Task: estimate the r2SCAN shifted to the HSE06 gap result for Tl2HAsO4 (space group P1).
Answer: refractive index at long wavelengths 1.97, electronic permittivity 3.86, refractive index at 589 nm 2.03, birefringence at long wavelengths 0.120, birefringence at 589 nm 0.139 and Abbe number 20

Q: What does r2SCAN give for HfRhSi (space group #62)?
A: The bulk modulus is 203 GPa.

Q: What does r2SCAN+rVV10 give for BaLaS2 (space group #166)?
A: The unscreened plasma energy of free electrons is 4.13 eV, the lowest plasmon is 1.75 eV, the width of clear window above plasmon is 0.10 eV, the sunlight absorbed by an opaque piece is 56 %, the daylight through a 10 nm film is 84 % and the width of hyperbolic range is 0.00 eV.

Q: What does r2SCAN give for Pd3Pt2Bi2 (space group #12)?
A: The states at the Fermi level per eV per atom of its element (Pd 4d) is 0.45, the states at the Fermi level per eV per atom of its element (Pt 5d) is 0.52, the states at the Fermi level per eV per atom of its element (Bi 6s) is 0.087 and the states at the Fermi level per eV per atom of its element (Bi 6p) is 0.49.

Q: What does r2SCAN give for Li4CuH5 (space group #166)?
A: The nearest neighbours (Cu–H) is 1.91 Å and the nearest neighbours (Li–H) is 1.98 Å.

Task: estimate the r2SCAN result for Rb2NaCrH6 (space group #225).
Answer: nearest neighbours (Cr–H) 1.77 Å, nearest neighbours (Na–H) 2.41 Å and nearest neighbours (Rb–H) 2.97 Å

Q: What does HSE06 give for Cs2TcIBr5 (space group #107)?
A: The theoretical band gap is 2.37 eV.

Task: estimate the r2SCAN result for KAcCu2H6 (space group C2/c).
Answer: distance to the next valence band 0.52 eV

Task: estimate the r2SCAN+rVV10 result for Sr2NiSb2 (space group #12).
Answer: permittivity at 633 nm (ε1) 3.6 and permittivity at 633 nm (ε2) 12

Q: What does r2SCAN+rVV10 give for C15H14O2 (space group #2)?
A: The nearest neighbours (C–H) is 1.08 Å, the nearest neighbours (C–O) is 1.21 Å and the nearest neighbours (C–C) is 1.38 Å.

Q: What does r2SCAN+rVV10 give for Cs2CaBr4 (space group I4/mmm)?
A: The electron mass (in the ab plane) is 0.38 m_e and the electron mass (along c) is 0.42 m_e.

Q: What does r2SCAN+rVV10 give for AgIrTe4 (space group #10)?
A: The permittivity at 633 nm (ε1) is 3.0 and the permittivity at 633 nm (ε2) is 17.

Task: estimate the r2SCAN result for Sc3Ir2Ga (space group #123).
Answer: reflectance (450 nm) 43 %, reflectance (550 nm) 52 %, reflectance (633 nm) 58 % and reflectance (650 nm) 59 %

Task: estimate the r2SCAN+U result for FrCoF4 (space group #2).
Answer: electrons per atom (filled shells, Co 3d) 6.6, band centre from the valence band top (filled shells, Co 3d) -4.32 eV, electrons per atom (filled shells, F 2p) 5.7 and band centre from the valence band top (filled shells, F 2p) -2.18 eV

Q: What does r2SCAN give for BaCuScS3 (space group #63)?
A: The field gradient Vzz (Ba) is 4.55 ×10²¹ V/m², the field gradient's asymmetry (Ba) is 0.76, the quadrupole coupling size (Ba) is 25.9 MHz, the highest NQR line (Ba) is 14.2 MHz, the field gradient Vzz (Cu) is -0.82 ×10²¹ V/m² and the field gradient's asymmetry (Cu) is 0.36.

Q: What does r2SCAN+rVV10 shifted to the HSE06 gap give for FrLiPbS2 (space group #12)?
A: The theoretical onset above band gap is 0.11 eV, the onset of direct absorption at 10 per μm is 3.40 eV, the direct absorption at 589 nm is 0.00 per μm and the efficiency of an ideal solar cell 0.5 μm thick by direct absorption is 10.2 %.